Computed values

r²SCAN with HSE06 band edges gives Cr3Ge on top of Ge(110) an n-type barrier height of 0.53 eV and a p-type barrier height of 0.12 eV.
r²SCAN+rVV10 with HSE06 band edges predicts that monoclinic ScAl3N4(010) [wurtzite (11-20)] with a tetragonal Ta5Ge3(101) overlayer (remark: this method failed a lab check: a barrier's change between two metals on one substrate) has an n-type barrier height of 1.74 eV and a p-type barrier height of 3.30 eV.
r²SCAN+rVV10 gives a hexagonal TaB2(10-11)/hexagonal CdSe(0001)A junction a minimum interfacial distance of 2.07 angstrom and a dipole-induced potential shift at the interface of 0.34 eV.
r²SCAN with HSE06 band edges gives WB2 on top of Ge(001) (remark: this method failed its lab check) an n-type barrier height of 0.49 eV and a p-type barrier height of 0.16 eV.